Simulation summary

r2SCAN+U predicts that orthorhombic O7Sr3TaTi (Imm2, no. 44) has an electron occupation of the 3d subshell per titanium atom of 2.1, a band center ε_3d − EF of occupied Ti states of -4.98 eV, an electron occupation of the 5d subshell per tantalum atom of 2.6, a band center ε_5d − EF of occupied Ta states of -7.22 eV, an electron occupation of the 2p subshell per oxygen atom of 5.1 and a band center ε_2p − EF of occupied O states of -5.76 eV. DFT-r2SCAN gives tetragonal Ge3PrRh (I4mm, no. 107) an electron occupation of the 4p subshell per germanium atom of 2.6 and a band center ε_4p − EF of occupied Ge states of -3.63 eV. DFT-r2SCAN gives trigonal F6GaLiSi (P312, no. 149) an electron occupation of the 2p subshell per fluorine atom of 5.6 and a F 2p-band center vs. VBM (occupied states) of -4.00 eV. DFT-r2SCAN gives monoclinic F5KTc (C2/c, no. 15) an electron occupation of the 3p subshell per potassium atom of 6.0, a K 3p-band center vs. VBM (occupied states) of -11.46 eV, an electron occupation of the 4d subshell per technetium atom of 4.5, a Tc 4d-band center vs. VBM (occupied states) of -3.55 eV, an electron occupation of the 2p subshell per fluorine atom of 5.6 and a F 2p-band center vs. VBM (occupied states) of -4.28 eV. r2SCAN+rVV10 gives triclinic C11H11NO5 (P-1, no. 2) an electron occupation of the 2p subshell per carbon atom of 2.7, a C 2p-band center vs. VBM (occupied states) of -4.27 eV, an electron occupation of the 1s subshell per hydrogen atom of 0.7, a H 1s-band center vs. VBM (occupied states) of -5.02 eV, an electron occupation of the 2p subshell per oxygen atom of 4.4 and an O 2p-band center vs. VBM (occupied states) of -3.13 eV. r2SCAN+rVV10 predicts that rhombohedral AcFrSe2 (R-3m, no. 166) has an electron occupation of the 6d subshell per actinium atom of 1.7, an electron occupation of the 5f subshell per actinium atom of 0.4, an Ac 5f-band center vs. VBM (occupied states) of -1.73 eV, an electron occupation of the 4p subshell per selenium atom of 4.8 and a Se 4p-band center vs. VBM (occupied states) of -0.82 eV. DFT-r2SCAN predicts that Y3Sc2Rh3 (Cmcm) has an electron occupation of the 4d subshell per yttrium atom of 1.9, a band center ε_4d − EF of occupied Y states of -2.15 eV, an electron occupation of the 3d subshell per scandium atom of 1.8, a band center ε_3d − EF of occupied Sc states of -2.11 eV, an electron occupation of the 4d subshell per rhodium atom of 8.5 and a band center ε_4d − EF of occupied Rh states of -2.69 eV. DFT-r2SCAN gives orthorhombic AcO9P3 (C2221, no. 20) an electron occupation of the 2p subshell per oxygen atom of 4.9 and an O 2p-band center vs. VBM (occupied states) of -2.84 eV. r2SCAN+rVV10 predicts that monoclinic Cl4I2ReTl2 (C2/m, no. 12) has an electron occupation of the 6s subshell per thallium atom of 2.0, a Tl 6s-band center vs. VBM (occupied states) of -3.99 eV, an electron occupation of the 6p subshell per thallium atom of 0.8, an electron occupation of the 5d subshell per rhenium atom of 5.1, a Re 5d-band center vs. VBM (occupied states) of -2.95 eV and an electron occupation of the 5p subshell per iodine atom of 5.1. DFT-r2SCAN gives monoclinic Au6Hf2Pd (C2/m, no. 12) an electron occupation of the 5d subshell per hafnium atom of 3.0, a band center ε_5d − EF of occupied Hf states of -3.54 eV, an electron occupation of the 4d subshell per palladium atom of 9.3, a band center ε_4d − EF of occupied Pd states of -3.68 eV, an electron occupation of the 5d subshell per gold atom of 9.6 and a band center ε_5d − EF of occupied Au states of -5.15 eV. r2SCAN+rVV10 gives RbYGeS4 (P21/m) an electron occupation of the 4p subshell per rubidium atom of 6.0, a Rb 4p-band center vs. VBM (occupied states) of -10.18 eV, an electron occupation of the 4d subshell per yttrium atom of 1.7, an electron occupation of the 4s subshell per germanium atom of 1.1, a Ge 4s-band center vs. VBM (occupied states) of -10.06 eV and an electron occupation of the 4p subshell per germanium atom of 2.2. DFT-r2SCAN gives hexagonal AsC2GaHf4 (P-6m2, no. 187) an electron occupation of the 5d subshell per hafnium atom of 2.9, an electron occupation of the 4s subshell per gallium atom of 1.2, a band center ε_4s − EF of occupied Ga states of -5.94 eV, an electron occupation of the 4p subshell per gallium atom of 2.2, a band center ε_4p − EF of occupied Ga states of -2.10 eV and an electron occupation of the 2p subshell per carbon atom of 3.3. r2SCAN+U gives monoclinic F6FrW (C2/c, no. 15) an electron occupation of the 5d subshell per tungsten atom of 2.9, a W 5d-band center vs. VBM (occupied states) of -5.82 eV, an electron occupation of the 2p subshell per fluorine atom of 5.5 and a F 2p-band center vs. VBM (occupied states) of -5.03 eV. DFT-r2SCAN predicts that rhombohedral BiO6RhSr3 (R-3c, no. 167) has an electron occupation of the 6s subshell per bismuth atom of 1.8, a Bi 6s-band center vs. VBM (occupied states) of -9.31 eV, an electron occupation of the 6p subshell per bismuth atom of 1.5, a Bi 6p-band center vs. VBM (occupied states) of -4.46 eV, an electron occupation of the 4d subshell per rhodium atom of 7.3 and a Rh 4d-band center vs. VBM (occupied states) of -2.69 eV. DFT-r2SCAN predicts that monoclinic Cu2PtSn8 (C2/m, no. 12) has an electron occupation of the 5d subshell per platinum atom of 9.0, a band center ε_5d − EF of occupied Pt states of -3.99 eV, an electron occupation of the 3d subshell per copper atom of 9.7, a band center ε_3d − EF of occupied Cu states of -3.35 eV, an electron occupation of the 5s subshell per tin atom of 1.5 and a band center ε_5s − EF of occupied Sn states of -7.26 eV. r2SCAN+rVV10 predicts that trigonal PtSTe (P3m1, no. 156) has an electron occupation of the 3p subshell per sulfur atom of 4.6 and a band center ε_3p − EF of occupied S states of -4.12 eV. DFT-r2SCAN gives monoclinic C3Ge3Ta4Ti2 (C2/c, no. 15) an electron occupation of the 3d subshell per titanium atom of 2.9, a band center ε_3d − EF of occupied Ti states of -2.84 eV, an electron occupation of the 5d subshell per tantalum atom of 3.9, a band center ε_5d − EF of occupied Ta states of -3.71 eV, an electron occupation of the 4s subshell per germanium atom of 1.4 and a band center ε_4s − EF of occupied Ge states of -9.18 eV. DFT-r2SCAN predicts that tetragonal BaInPd2Si (P4/nmm, no. 129) has an electron occupation of the 5p subshell per indium atom of 2.1, a band center ε_5p − EF of occupied In states of -2.86 eV, an electron occupation of the 3p subshell per silicon atom of 3.0 and a band center ε_3p − EF of occupied Si states of -3.07 eV. r2SCAN+U gives triclinic CrH2LiO10P2V (P1, no. 1) an electron occupation of the 3p subshell per phosphorus atom of 1.0, a P 3p-band center vs. VBM (occupied states) of -6.09 eV, an electron occupation of the 2p subshell per oxygen atom of 5.0 and an O 2p-band center vs. VBM (occupied states) of -3.89 eV. DFT-r2SCAN gives orthorhombic Fe5GaIr6 (Cmmm, no. 65) an electron occupation of the 4p subshell per gallium atom of 2.6 and a band center ε_4p − EF of occupied Ga states of -5.23 eV. r2SCAN+rVV10 predicts that In6GaBi2 (Amm2) has an electron occupation of the 5s subshell per indium atom of 1.3, a band center ε_5s − EF of occupied In states of -4.59 eV, an electron occupation of the 5p subshell per indium atom of 1.6, an electron occupation of the 4s subshell per gallium atom of 1.2, a band center ε_4s − EF of occupied Ga states of -5.84 eV and an electron occupation of the 4p subshell per gallium atom of 2.1. DFT-r2SCAN gives orthorhombic BiCa2O6Ta (Cmc21, no. 36) an electron occupation of the 6s subshell per bismuth atom of 1.7, a Bi 6s-band center vs. VBM (occupied states) of -7.94 eV, an electron occupation of the 6p subshell per bismuth atom of 1.4, a Bi 6p-band center vs. VBM (occupied states) of -3.14 eV, an electron occupation of the 5d subshell per tantalum atom of 2.6 and a Ta 5d-band center vs. VBM (occupied states) of -3.68 eV. r2SCAN+rVV10 gives triclinic C14H14O2S2 (P-1, no. 2) an electron occupation of the 3p subshell per sulfur atom of 4.0 and a S 3p-band center vs. VBM (occupied states) of -2.79 eV. r2SCAN+U gives tetragonal AgCu3F12K4 (I4/mmm, no. 139) an electron occupation of the 2p subshell per fluorine atom of 5.7 and a F 2p-band center vs. VBM (occupied states) of -3.34 eV. r2SCAN+rVV10 gives monoclinic Bi4Sc2Sr3 (C2/m, no. 12) an electron occupation of the 3d subshell per scandium atom of 1.7, a Sc 3d-band center vs. VBM (occupied states) of -1.46 eV, an electron occupation of the 6s subshell per bismuth atom of 1.8, a Bi 6s-band center vs. VBM (occupied states) of -10.18 eV, an electron occupation of the 6p subshell per bismuth atom of 4.5 and a Bi 6p-band center vs. VBM (occupied states) of -1.59 eV. DFT-r2SCAN gives tetragonal AgAuGa4 (P4/mmm, no. 123) an electron occupation of the 4p subshell per gallium atom of 2.0 and a band center ε_4p − EF of occupied Ga states of -3.75 eV. DFT-r2SCAN predicts that tetragonal Cu4GaSi3Y2 (P-4m2, no. 115) has an electron occupation of the 4p subshell per gallium atom of 2.5, a band center ε_4p − EF of occupied Ga states of -3.86 eV, an electron occupation of the 3p subshell per silicon atom of 3.3 and a band center ε_3p − EF of occupied Si states of -3.43 eV. DFT-r2SCAN predicts that orthorhombic AcF8Pd2 (Immm, no. 71) has an electron occupation of the 2p subshell per fluorine atom of 5.5 and a band center ε_2p − EF of occupied F states of -4.08 eV. DFT-r2SCAN predicts that tetragonal Ba2Ge3Pd4Sb (P-4m2, no. 115) has an electron occupation of the 5p subshell per barium atom of 6.0, a band center ε_5p − EF of occupied Ba states of -13.36 eV, an electron occupation of the 4d subshell per palladium atom of 9.3, a band center ε_4d − EF of occupied Pd states of -3.28 eV, an electron occupation of the 4s subshell per germanium atom of 1.6 and a band center ε_4s − EF of occupied Ge states of -8.44 eV. r2SCAN+rVV10 predicts that monoclinic C3H10Br3HgN (P21/c, no. 14) has an electron occupation of the 2p subshell per carbon atom of 3.1, a C 2p-band center vs. VBM (occupied states) of -4.91 eV, an electron occupation of the 4p subshell per bromine atom of 5.6 and a Br 4p-band center vs. VBM (occupied states) of -0.98 eV. r2SCAN+rVV10 gives triclinic C24H32N8O6S2 (P-1, no. 2) an electron occupation of the 2p subshell per nitrogen atom of 3.6, a N 2p-band center vs. VBM (occupied states) of -5.13 eV, an electron occupation of the 3p subshell per sulfur atom of 1.5 and a S 3p-band center vs. VBM (occupied states) of -7.67 eV. DFT-r2SCAN predicts that triclinic K2O18Te4U3 (P-1, no. 2) has an electron occupation of the 3p subshell per potassium atom of 6.0, a K 3p-band center vs. VBM (occupied states) of -11.24 eV, an electron occupation of the 6d subshell per uranium atom of 1.7, a U 6d-band center vs. VBM (occupied states) of -3.41 eV, an electron occupation of the 5f subshell per uranium atom of 2.5 and a U 5f-band center vs. VBM (occupied states) of -1.90 eV.